First-principles data

* missing oxygen atom in the amorphous InGaZnO4 network, mean over sites, Fermi level at the conduction band minimum, against ½O2: HSE06 (relaxed in HSE06) (remark: a learned potential made the glass; not checked against measurements; some of its traps are shallow in r2SCAN, and may ionise in a larger cell) defect formation energy, q = 0 3.50 eV
* amorphous SiO2 with 4.1 OH per nm², reaction Mo(cht)(CO)3 → Mo(cht)(CO)2* + CO (Mo(cht)(CO)3 = tricarbonyl(cycloheptatriene)molybdenum) at a full inhibitor layer of acetic acid (bound by AcOH + OH* → C2H3O2* + H2O; 3.4 per nm²), 1.45 nm² cell: rev-vdW-DF2//r²SCAN+rVV10 (remark: not checked against measurements; a spectator ligand has slipped on or left its metal; one patch of a glass that a learned potential made; the slab has a lower form) E(adsorbed products) − E(separated reactants) 1.63 eV
* monoclinic HfO2 (P21/c), S migration by the interstitial mechanism, path: the lowest for long-range travel within one plane, charge +2: HSE06 (remark: not checked against measurements) diffusion barrier 2.46 eV
* pristine ruthenium (0001) substrate, Hf atom (in Cl3Hf; bonded to 3 Cl, and to 3 Ru of the surface) of the adsorbed product of the step HfCl4 → HfCl3* + Cl*, coverage 0.99 × 10¹⁴ cm⁻²: RPBE ΔSCF on r²SCAN+rVV10 geometries (remark: not checked against measurements; the product may have lower forms; less sure for a transition metal in a compound) shift in Hf 4f7/2 core ionisation energy (binding energy plus adsorbate-free surface work function) relative to hafnium attached to 4 Cl in HfCl4 gas -3.56 eV
* NH2- and NH-covered beta-phase Si3N4(0001) (6.0 and 6.0 per nm², respectively), N atom (in C8H24N4Ta; bonded to 2 C and Ta; accepting an H bond from N; one of 4 alike) of the adsorbed product of the step N-H* + Ta(NMe2)5 → N-Ta(NMe2)4* + HNMe2, coverage 0.67 × 10¹⁴ cm⁻²: r²SCAN+rVV10 (remark: the product may have lower forms) nitrogen–carbon bond length 1.46 Å, nitrogen–tantalum bond length 2.10 Å, d(H···A) of the H-bond accepted from N 2.40 Å, vertical position with respect to the top non-H surface atom prior to adsorption 2.6 Å
* bare Cu(111), reaction Hf(OtBu)4 → Hf(OtBu)3* + OtBu* (Hf(OtBu)4 = tetrakis(tert-butoxo)hafnium) at a full inhibitor layer of aniline (bound by aniline → C6H6N* + ½ H2; 5.4 per nm²), less one molecule per cell,, 1.48 nm² cell: rev-vdW-DF2//r²SCAN+rVV10 (remark: not checked against measurements; a surface atom is drawn up, over an unknown barrier; from a constrained structure, not a true saddle; the inhibitors move aside, over an unknown barrier) transition-state level, with the zero of energy at the separated reactants 3.43 eV, barrier height measured from the adsorbed state 4.16 eV, transition-state destabilization by the inhibitor (positive if raised), inhibited minus uninhibited surface at their respective best sites 3.78 eV
* gallium nitride, Si interstitial: HSE06 shortest Si–N bond length, q = +4 1.72 Å, shortest Si–N bond length, q = +2 1.80 Å, shortest Si–N bond length, q = 0 1.64 Å
* cubic silicon (Fd-3m), substitutional B on the Si site at the 30° Shockley partial dislocation, Burgers vector 1/6⟨112⟩, line along ⟨110⟩, glide plane (111), core structure: glide set, with its core atoms paired along the line, one defect per 15.4 Å of line: r²SCAN distance between B and its closest neighboring atom at the core, charge -1 2.03 Å, net atomic charge of B at the dislocation core from Löwdin population analysis, charge state -1 -0.79 e, separation between the most favourable binding site and the centre of the dislocation core in charge state -1 4.1 Å, Voronoi excess volume, before segregation, of its most favourable core site at charge -1 -5.0 %